- SnV2S6 (space group C2/m), NSP calculation: LDA (remark: doubtful: it includes the strain energy of another functional's geometry) energy relative to the ferromagnetically initialized configuration -55.89 meV per V atom
- vanadium diselenide (VSe2) (space group P-3m1), AFM, alternating (0001) planes: MS-PBEl (remark: doubtful: it includes the strain energy of another functional's geometry) energy relative to the ferromagnetically initialized configuration 3.63 meV per V atom
- V2Pt2S6TeSe (space group P1), NSP calculation: r2SCAN (remark: doubtful: it includes the strain energy of another functional's geometry) energy relative to the ferromagnetically initialized configuration 286.9 meV per V atom
- HfZrVTe6 (space group Cm), AFM, alternating (001) planes: rVV10 (remark: doubtful) energy relative to the ferromagnetically initialized configuration 0.70 meV per V atom
- VIn3O6 (space group R3), no spin: mBEEF (remark: doubtful: it includes the strain energy of another functional's geometry) energy relative to the ferromagnetically initialized configuration 1477 meV per V atom
- vanadium tetrafluoride (VF4) (space group P21/c), AFM, alternating (001) planes: LDA (remark: doubtful: it includes the strain energy of another functional's geometry) energy relative to the ferromagnetically initialized configuration -6.31 meV per V atom
- SnVF5 (space group Immm), NSP calculation: LDA+U (remark: doubtful: it includes the strain energy of another functional's geometry) energy relative to the ferromagnetically initialized configuration 1618 meV per V atom
- Cs2NaVClF5 (space group I4mm), NSP calculation: r2SCAN (remark: doubtful: it includes the strain energy of another functional's geometry) energy relative to the ferromagnetically initialized configuration 1798 meV per V atom